When (tert-butylimido)tris(dimethylamido)tantalum adsorbed on a full inhibitor layer of (dimethylamino)trimethylsilane (bound by SiMe3(NMe2) + H* → SiC3H9* + C2H7N; 0.7 per nm²) on methylated amorphous SiO2 with 2.8 × 10¹⁴ Si-CH3/cm² and 1.4 × 10¹⁴ OH/cm² (SiOCH model) (1.45 nm² supercell, gas pressure 10 Pa) is calculated with transition-state theory on rev-vdW-DF2//r2SCAN+rVV10 (remark: not checked against measurements; one patch of a glass that a learned potential made; the slab may have a lower form; with estimated vibrations), the log10(θ) at adsorption-desorption equilibrium for the intact molecule, 250 °C, reactions ignored is -8.5.
When (2,4-dimethylpentadienyl)(ethylcyclopentadienyl)ruthenium adsorbed on a full inhibitor layer of acetylacetone (enol) (bound by Hacac + NH2* → C5H7O2* + NH3; 3.4 per nm²), less one molecule per cell, on a-Si3N4 with an areal density of 4.3 per nm² for NH2 and 4.3 per nm² for NH (1.16 nm² supercell, gas pressure 10 Pa) is calculated with transition-state theory on HSE06-D3(BJ)//r2SCAN+rVV10 (remark: not checked against measurements; crowded by its periodic images; one patch of a glass that a learned potential made; the slab has a lower form; with estimated vibrations), the log10(θ) at adsorption-desorption equilibrium for the intact molecule, 250 °C, reactions ignored is -7.3.
We ran transition-state theory on rev-vdW-DF2//r2SCAN+rVV10 on tricarbonyl(trimethylenemethane)ruthenium adsorbed on a full inhibitor layer of methanesulfonic acid (bound by MeSO3H → CH3SO3* + ½ H2; 5.7 per nm²), less one molecule per cell, on bare Ru(0001) surface (1.57 nm² supercell, gas pressure 10 Pa) (remark: not checked against measurements; with estimated vibrations) and found that its log10(θ) at adsorption-desorption equilibrium for the intact molecule, 250 °C, reactions ignored is -9.2.
When trimethylaluminium adsorbed on a full inhibitor layer of butanethiol (bound by BuSH → C4H9* + S* + ½ H2; 2.7 per nm²), less one molecule per cell, on bare W(110) surface (1.48 nm² supercell, gas pressure 10 Pa) is calculated with transition-state theory on r2SCAN+rVV10 (remark: not checked against measurements; with estimated vibrations), the log10(θ) at adsorption-desorption equilibrium for the intact molecule, 250 °C, reactions ignored is 0.0.
When (1-ethyl-1,4-cyclohexadiene)(ethylbenzene)ruthenium adsorbed on a full inhibitor layer of acetylacetone (enol) (bound by Hacac → C5H7O2* + ½ H2; 3.4 per nm²), less one molecule per cell, on clean TiN(100) (1.78 nm² supercell, gas pressure 10 Pa) is calculated with transition-state theory on rev-vdW-DF2//r2SCAN+rVV10 (remark: not checked against measurements; its electronic state is in doubt; with estimated vibrations), the log10(θ) at adsorption-desorption equilibrium for the intact molecule, 250 °C, reactions ignored is -10.3.
When SiHCl3 adsorbed on a-Al2O3 with a surface OH coverage of 7.2 per nm² (1.11 nm² supercell, gas pressure 10 Pa) is calculated with transition-state theory on r2SCAN+rVV10 (remark: not checked against measurements; includes a surface proton's move; one patch of a glass that a learned potential made; the slab has a lower form), the log10(θ) at adsorption-desorption equilibrium for the intact molecule, 250 °C, reactions ignored is -4.7.
We ran transition-state theory on rev-vdW-DF2//r2SCAN+rVV10 on dichlorobis(cyclopentadienyl)hafnium adsorbed on a full inhibitor layer of butanethiol (bound by BuSH + OH* → C4H9S* + H2O; 3.3 per nm²) on a-HfO2 with a surface OH coverage of 6.7 per nm² (1.19 nm² supercell, gas pressure 10 Pa) (remark: not checked against measurements; one patch of a glass that a learned potential made; with estimated vibrations) and found that its log10(θ) at adsorption-desorption equilibrium for the intact molecule, 250 °C, reactions ignored is -7.5.